We ran r2SCAN meta-GGA on Ta4BC (I422, #97) (+6.75% shear strain between [001] and [100]) and found that its density of states within about 0.2 eV of the Fermi level is 0.460 states/eV per atom, its energy relative to the unstrained cell is 30.87 meV/atom and its shear stress is 11.12 GPa.
We ran DFT (PBEsol) on lithium zinc nitride (F-43m, #216) (+1.6% biaxial strain in the (110) plane) and found that its energy relative to the unstrained cell is 3.784 meV/atom and its mean in-plane stress, positive in tension is 4.087 GPa.